Simulation summary

Formula	Symmetry	System	Method	Remark	Result
monoclinic hafnium oxide	-	Ca-S pair (Ca_Hf–S_O), charge +1, spin 1/2, on the O site with 3 Hf at a mean 2.08 Å, about C1 symmetry	r2SCAN on HSE06 geometries	this charge is never the stable one	net spin on all the Ca atoms 0.02 electrons; net spin on all the Hf atoms 0.01 electrons; net spin on all the O atoms 0.51 electrons; net spin on all the S atoms 0.46 electrons
monoclinic InGaZnO4 (IGZO)	No. 10	Hf-vacancy pair (Hf_In–V_Ga), with its cations ordered, on the In site with 6 O neighbours at a mean 2.19 Å, net spin 0 μB at charge +2 and 1 μB at charge +1, in a metastable form at charge +2 and +1	DFT-HSE06	the same atoms are lower as another defect; the spin is unsure; may be a broken-symmetry spin state; the carrier's state changes on the way, so the curve is extrapolated; the carrier changes its orbital on the way; from an extrapolated curve; such barriers missed their lab check, and real ones can be far lower	classical capture barrier from the configuration-coordinate curves (electron capture at charge +2) 0.23 eV
amorphous In-Ga-Zn-O (In:Ga:Zn = 4:1:1)	-	Ga atom (bonded to 4 O at 1.82 to 1.89 Å) (the lower in coupling of 2 such), defect-free, quenched sample 7	LAK on r2SCAN geometries	such values missed their lab check; a learned potential made the glass	quadrupole coupling C_Q of ⁷¹Ga 11.8 MHz
bare W(110)	-	C atom (bonded to H, 2 C and Ru; one of 4 alike) of intact adsorbed (2,4-dimethylpentadienyl)(ethylcyclopentadienyl)ruthenium, coverage 0.88 per nm²	RPBE ΔSCF on r2SCAN+rVV10 geometries	its lab check passed, but had no case like this; partly dissociated, with a bond stretched by over 18%; a charge-transfer final state, so the main line may lie higher	core-level C 1s binding energy (from the Fermi level, calibrated to one measured line) 284.48 eV
amorphous In-Zn-O with In:Zn = 1:1	-	Zn atom (bonded to 5 O; to 4 O without the defect; 3.13 Å from the defect) at an O vacancy (charge 0; the missing O was bonded to 2 In and 2 Zn; nearest metals In at 1.4 Å, Zn at 1.7 Å, In at 2.6 Å, Zn at 2.7 Å and Zn at 3.0 Å)	DFT-r2SCAN	such values missed their lab check; a learned potential made the glass; it may ionize in a larger cell	quadrupole coupling C_Q of ⁶⁷Zn -21.0 MHz; field-gradient asymmetry η 0.10
m-HfO2(001) on a-SiO2	-	O atom (bonded to 2 Hf at 1.89 to 2.01 Å with an angle of 116°; 2.7 Å from the defect's centre; 0.3 Å into the monoclinic HfO2 from the interface) at interstitial H (charge -1; 0.4 Å into the monoclinic HfO2 from the interface) in a stack	HSE06 ΔSCF	atoms' shifts narrowly missed their lab check; one small model of the interface	core-level O 1s binding-energy shift (relative to the same atom without the defect) -0.50 eV
gas-phase abstraction ScCp2Cl + GeH3 → ScCp2 + GeH3Cl	-	-	collision-limit rate theory on PW6B95-D3(BJ)//ωB97X-D3(BJ)	not checked against measurements; no saddle was found, and the real rate may be far lower	log10 of an upper bound on the rate constant in cm³ molecule⁻¹ s⁻¹ (100 °C, high-pressure limit) -20.0; log10 of an upper bound on the rate constant in cm³ molecule⁻¹ s⁻¹ (200 °C, high-pressure limit) -17.8; log10 of an upper bound on the rate constant in cm³ molecule⁻¹ s⁻¹ (300 °C, high-pressure limit) -16.3; log10 of an upper bound on the rate constant in cm³ molecule⁻¹ s⁻¹ (400 °C, high-pressure limit) -15.3
Zr at the Σ3 (111)[1-10] symmetric tilt grain boundary in fcc Al	-	one solute atom per 0.83 nm²	DFT-r2SCAN	this method missed its lab check; may depend on the cell's size	segregation energy from a substitutional site in bulk Al (negative if bound) (most stable site) -0.10 eV
the aqueous cleavage of the Sc-N bond of Sc(OH)2(H2O)-NHSc(OH)2(H2O) (a cluster model of ScN) by H3PO4	-	3 further explicit waters, etchant at 1 mol/L, a path on which the metal first binds the new group	PBE0-D3(BJ)/SMD//B3LYP-D4	this method missed its lab check; includes the metal's uptake of water; the metal may hold too few waters; forms with a further bridge, which can be much lower, were left out	Gibbs energy of the intermediate relative to the separated reactants (with the bond whole and a new group other than water on the metal, 25 °C) -146.0 kJ/mol; Gibbs energy of the second transition state relative to the separated reactants (Sc-N breaks and H transfer, 25 °C) -82.7 kJ/mol
clean (100) surface of copper	-	band of the symmetric N-C stretch of CH3 bonded to N (one mode per cell) at the reacting site after the step SiMe3(NMe2) → SiMe3* + NMe2*, 1.0 nm² cell	DFT-PBEsol	such values missed their lab check in r2SCAN+rVV10; the product may have lower forms	harmonic wavenumber 922 cm-1
cubic ZrN (zirconium nitride)	No. 225	Bi-for-N substitution, rich limits set by the pure elements or spontaneous vacancies, ignoring other compounds	DFT-r2SCAN	not checked against measurements	solution energy (Zr-rich, Bi from bulk Bi) 7.97 eV; solution energy (N-rich, Bi from bulk Bi) 10.18 eV
Ru	P63/mmc	cleavage through a sheet of Pt on Ru sites in the (0001) plane, 3.95 Pt per nm² or 1 per 4 primitive cells of the plane, neutral cell, cut between atomic planes 2.13 Å apart, with Pt in the crystal before cleaving	DFT-r2SCAN	-	Bader charge of Pt -0.55 e; shortest Pt-Ru distance 2.678 Å; expansion normal to the sheet -0.01 Å